## hydroxylated wurtzite ZnO(0001) (5.6 bridging OH/nm²), Br atom (bonded to 2 Zn of the surface; accepting an H bond from O) of reacted HBr (split into Br (on Zn) and H (on O)), surface coverage 0.92 nm⁻²
r2SCAN+rVV10 results
remark: the slab has an unscreened polarization field; other products may be lower
shortest bond length Br-Zn (to the surface): 2.63 Å
longest bond length Br-Zn (to the surface): 2.71 Å
hydrogen-bond length from H to its acceptor (accepted from O): 2.47 Å
height above the adsorbate-free surface's top heavy atom: 0.8 Å